| crystal | system | method | remark | result |
|---|---|---|---|---|
| hydrogenated amorphous silicon carbonitride (SiCN:H) with 39% H (modelled as Si36N22C28H54) | reaction Si-C + HBr → Si-Br + H-C of one molecule with one Si-C bond, at one 1.92 Å bond picked for a low transition state, with the attacked Si bonded to 2 N and 2 C, and the leaving C to 1 H and 3 Si at angles of 93°, 102° and 146° to the bond | PBE0-D3(BJ) on r²SCAN+rVV10 geometries | barely checked against measurements; the glass is a bond-switching model; probably about 0.2 eV too low, to judge by coupled cluster on molecules; the highest of 2 saddles | energy of the activated complex relative to the free gas and the bare glass -0.22 eV; activation barrier ΔE‡ referenced to the molecule's most stable precursor state at the bond 0.33 eV |
| Mo(111) surface reaction step Al(CH3)2(s) + MoO2Br2(s) → Al(CH3)2Br(s) + MoO2Br(s), with (s) denoting an adsorbed surface species | - | r²SCAN+rVV10//rev-vdW-DF2 | this method puts whole depositions too far uphill | ΔE of reaction with adsorbates at infinite separation -0.36 eV |